Computed values

Q: What does DFT (PBEsol) give for Cd2HgSeTe2 (P3m1)?
A: The enthalpy of formation is -0.32 eV per atom.

Q: What does MACE-MPA-0 (machine-learned potential) give for MoCoB (P-62m)?
A: The enthalpy of formation is -0.40 eV per atom.